First-principles data

At the HSE06@PBE level, orthorhombic As2 Ga3 P1 (010) (space group No. 44) (17.8 Å thick layer) shows a CBM depth below vacuum of 3.8 eV.

At the DFT-PBE level, monoclinic Nb1 O10 Ta2 V1 (space group No. 6) shows a calculated band gap of 1.5 eV.